Formula  Symmetry  Functional  Result
Cs2La2PaSe6  C2/m  r2SCAN+rVV10  ΔE to next VB (same spin) 1.79 eV; energy offset to the valence-band maximum of the other spin channel 1.82 eV
α-MnS  Fm-3m  DFT-r2SCAN  ΔE to next VB (same spin) 0.00 eV
FrCmTe2  P63/mmc  r2SCAN+rVV10  ΔE to next VB (same spin) 0.00 eV
FeZrTaO6  P42nm, #102  r2SCAN+U  ΔE to next VB (same spin) 0.18 eV
PuZnPO  R-3m, #166  DFT-r2SCAN  ΔE to next VB (same spin) 0.00 eV
MnTa2O6  P42/mnm  r2SCAN+U  ΔE to next VB (same spin) 0.06 eV
Tl3Mn2CrF9  C2/m, #12  r2SCAN+U  ΔE to next VB (same spin) 1.00 eV
Na2CuSi4O10  P-1  DFT-r2SCAN  ΔE to next VB (same spin) 0.16 eV